First-principles data

Q: What does PBEsol give for Ag1 F8 H4 Li3 in R-3m (remark: doubtful)?
A: The reciprocal of the direction-averaged inverse hole effective mass is 6.707 m_e.